First-principles data

Formula  Space group  Case  Method  Remark  Result
gas-phase reaction MoO2Br2 + Si(NH2)(OSiH3)3 → MoO(OSi(OSiH3)3)(NH2)Br2  -  second reactant: a molecular model of an amino group on oxide; surface modeled: silicon oxynitride  ωB97X-D3(BJ)  the new group bends back onto the metal, which a surface may not allow  charge on the molybdenum centre in the product by Hirshfeld partitioning 0.87 e; Hirshfeld (stockholder) charge on the silicon atom at the site of reaction in the product 0.58 e
amorphous In-Ga oxide (In:Ga = 1:5)  -  In atom (with a share of the trapped electrons; neighbours O at 2.11, 2.19, 2.24 and 2.30 Å; nearest metal Ga at 2.62 Å; 3.51 Å from the defect) at an O vacancy holding one H (charge -1; as H on metal; the missing O was bonded to 3 Ga; nearest metals Ga at 1.9 Å, Ga at 2.1 Å, Ga at 2.2 Å, Ga at 3.2 Å and Ga at 3.3 Å)  r2SCAN  a learned potential made the glass; metals trap two of the electrons, and in HSE06 such forms are almost never as stable as charge +1  change in s-orbital occupation in the atomic sphere relative to the same atom in the defect-free structure 0.07
a shorted capacitor of tetragonal (P4mm) PbTiO3 (001) on SrO-ended SrRuO3(001) and under SrO-ended SrVO3(001)  -  17 cation planes thick, ending in TiO2, cubic perovskite SrRuO3 and cubic perovskite SrVO3 strained to fit the film, abrupt single-domain model, polarized away from the top interface, planes counted from the interface that the polarization points away from  r²SCAN+rVV10  not checked against measurements  layer-projected DOS at the Fermi energy, cation layer 1 0.00091 per eV per cation; layer-projected DOS at the Fermi energy, cation layer 2 5.2e-05 per eV per cation; layer-projected DOS at the Fermi energy, cation layer 3 2.3e-05 per eV per cation; layer-projected DOS at the Fermi energy, cation layer 4 2.4e-06 per eV per cation; layer-projected DOS at the Fermi energy, cation layer 5 1e-06 per eV per cation; layer-projected DOS at the Fermi energy, cation layer 6 4.6e-07 per eV per cation
quartz (SiO2)  P3_221  (F_O + Mg_Si) complex, net spin 1 μB at charge 0 and 0 μB at charge -1  HSE06  such values missed their lab check  lattice relaxation energy in charge state 0, starting from the relaxed structure of charge state -1 0.96 eV; Huang-Rhys parameter for charge state 0, from the relaxed geometry of charge state -1 32; accepting-mode phonon energy ħΩ for charge state 0, along the 0/-1 configuration coordinate 21 meV; lattice relaxation energy in charge state -1, starting from the relaxed structure of charge state 0 1.57 eV; Huang-Rhys parameter for charge state -1, from the relaxed geometry of charge state 0 56; accepting-mode phonon energy ħΩ for charge state -1, along the 0/-1 configuration coordinate 23 meV
diffusion of the interstitial N along the coincidence interface of tetragonal MoSi2(110) with Ru(0001)  -  matched at 7:19 surface cells, rotated by 4.2°, Ru strained by 1.6% and 1.3%  r2SCAN  this method missed its lab check; an idealized interface  migration barrier along [-111] 1.64 eV; Em in the plane, perpendicular to [-111] 1.64 eV; excess migration barrier over bulk for the easiest direction 0.68 eV; migration barrier in the easiest direction minus the bulk's, plus the segregation energy -1.84 eV
amorphous InGaZnO4 with 7.7 S-for-O substitutions per nm² on its originally clean surface  -  1.16 nm² cell  r²SCAN+rVV10  a rebuilt layer, which a real surface needn't reach; one patch of a glass that a learned potential made; the slab may be too thin  pre-modification mean Bader charge, lifted surface Zn bonded to 3 added S 1.33 e; mean Bader charge on the modified surface, lifted Zn bonded to 3 added S 1.04 e
gas-phase dissociative electron attachment e⁻ + YCl2(NEt2) → YCl2 + NEt2⁻  -  -  ωB97M-V//ωB97X-D3(BJ)  not checked against measurements  0 K thermochemical threshold energy 3.18 eV
4H-SiC  P6_3mc  (Be_Si + Mg_Si) complex, 4H polytype, charge 0, spin 1, on the hexagonal site of Si and the hexagonal site of Si, about C1 symmetry, nucleus: Si with 4 C at 1.84 to 1.90 Å, 1.87 Å from the atom with the most spin  DD-PBE0 on HSE06 geometries  may be spin-contaminated; the isotropic part lacks core polarization  isotropic ²⁹Si hyperfine parameter A_iso 14.1 MHz; silicon-29 dipolar hyperfine coupling constant (A∥ − A_iso)/2 -1.35 MHz
hydroxylated monoclinic HfO2(-111), with 2.3 terminal OH and 2.3 bridging OH per nm²  -  band of the twist of CH2 bonded to Al and C (mixed with the rock of CH3 bonded to C; one mode per cell) at the reacting site after the step O-H* + AlEt3 → O-AlEt2* + C2H6, 1.3 nm² cell  r²SCAN+rVV10  such values missed their lab check in r2SCAN+rVV10; the product may have lower forms  band position (harmonic approximation) 1252 cm^-1; harmonic frequency with H replaced by D 971 cm^-1
amorphous In-Ga-Zn-O (In:Ga:Zn = 1:3:6)  -  Ga atom (bonded to 4 O; 3.26 Å from the defect) at an O vacancy (charge +2; the missing O was bonded to 2 Ga and 1 Zn; nearest metals Ga at 1.6 Å, Ga at 2.0 Å, Zn at 2.4 Å, Ga at 3.3 Å and Zn at 3.3 Å)  r2SCAN  such values missed their lab check; a learned potential made the glass; includes a lasting rearrangement of the glass; the sign means little, as η is near 1  C_Q(⁷¹Ga) 15.6 MHz; EFG asymmetry parameter η 0.98
zinc-blende GaP  F-43m  (O_P + V_Ga) complex, charge 0, spin 1, about C3v symmetry, nucleus: Ga with 4 P at 2.34 to 2.37 Å, 2.34 Å from the atom with the most spin, mean of 3 alike  HSE06  the isotropic part lacks core polarization  ⁶⁹Ga isotropic hyperfine coupling -23.4 MHz; ⁶⁹Ga anisotropic hyperfine parameter b (A∥ = a + 2b) 0.84 MHz
an O vacancy with added H near the interface of amorphous La2O3 on amorphous SiO2  -  0.5 Å into the amorphous La2O3 from interface 1  HISS  one site in one model; a metastable level in HSE06; the passivant doesn't stay bonded at the defect; includes a wider rearrangement of the stack; an unsure charge correction; the same calculation in HSE06 missed its lab check  thermodynamic charge-state transition energy (+2/+1) measured from the valence band top of amorphous La2O3 2.18 eV